DFT results

stack of pseudomorphic Ge on Si(001), IF1
functional: DFT-HSE06
remark: not checked against measurements
conduction band offset (CBM of Si less that of Ge): -0.28 eV